First-principles data

| compound | space group | case | theory | remark | result |
|---|---|---|---|---|---|
| CsNaMg2Bi2 | P4mm | - | DFT (PBEsol) | - | incompressibility 17 GPa |
| BaSrMo2O8 | Pm | -1.6% biaxial strain in the (100) plane | r2SCAN meta-GGA | - | E(ε) − E(0) 1.217 meV atom⁻¹; average in-plane stress (σxx + σyy)/2 (tensile > 0) -0.721 GPa |
| Ta3NbN2 | P3m1 | - | HSE06 hybrid DFT | doubtful: it includes the strain energy of another functional's geometry | heat of formation -0.9 eV atom⁻¹ |
| Zr3In | P63/mmc | - | DFT-LDA | - | calculated bandgap energy 0.0 eV |
| Hf2Ga | I4/mmm | - | DFT (PBEsol) | - | frequency of the lowest Γ-point optical mode (negative values denote imaginary frequencies) 126.8 1/cm |
| Ti2ZnN | P63/mmc | +1.2% uniaxial strain along [1-100] | DFT (PBEsol) | without LO-TO splitting | maximum zone-center phonon frequency (no LO-TO splitting) 634 1/cm |
| CsKAuSb | P21/m | - | HLE16 | - | calculated bandgap energy 1.7 eV |
| In2Ga2As3Sb | Amm2 | - | DFT (PBEsol) | - | V/N 27 Å³/atom |
| Y2NiZn | Amm2 | - | DFT (PBEsol) | - | frequency of the lowest Γ-point optical mode (negative values denote imaginary frequencies) 100.4 1/cm |
| Mg2Zn3O5 | I4/mmm | +1% biaxial strain in the (001) plane | r2SCAN meta-GGA | - | unit-cell parameter a 3.035 Å; cell parameter along the c axis 21.02 Å; density ρ 5.568 g/cm3; average nearest-neighbor distance 2.098 Å; distance from zinc to the closest atom in its first coordination shell 2.097 Å; first-shell Zn bond distance (max.) 2.146 Å |
| Zr2AlN | R-3m | - | r2SCAN meta-GGA | - | average DOS within approximately ±0.2 eV of the Fermi level 0.356 states/eV per atom; average Fermi velocity 4.994 10⁵ m/s; polycrystalline shear modulus in the Voigt-Reuss-Hill approximation 85.12 GPa; isotropic Young's modulus in the Voigt–Reuss–Hill (VRH) scheme 213.5 GPa; C11 284.3 GPa; C12 64.50 GPa |
| ZrRu2N3 | P4/mmm | - | WC | - | net magnetic moment μ 0.1 μB/atom |
| Hf2Pd2LiAg | Amm2 | - | r²SCAN+D3(BJ)-ATM | - | average DOS within approximately ±0.2 eV of the Fermi level 0.335 states/eV per atom |
| AlBN2 | R3m | at 4.5 GPa | B1WC | - | calculated min. direct gap 5.286 eV |
| Sn5PbSi4Ge2 | P1 | - | SCAN | doubtful: it includes the strain energy of another functional's geometry | heat of formation 0.2 eV atom⁻¹ |
| RbAlSi | P63/mmc | - | PET-OMAD-S (machine-learned potential) | - | incompressibility 31 GPa |